CH$_{3}$NC(CH$_{3}$)NCH$_{2}$ on Al/Cu-terminated η2-CuAl(001) (axis setting b < c < a)
functional: detailed balance with unit sticking on r2SCAN+rVV10//rev-vdW-DF2
remark: the same calculation in rev-vdW-DF2 missed its lab check on binding energies
log10 of the desorption rate constant in s⁻¹ at 200 °C: -19.9
log10 of the desorption rate constant in s⁻¹ at 300 °C: -13.0
log10 of the desorption rate constant in s⁻¹ at 400 °C: -8.2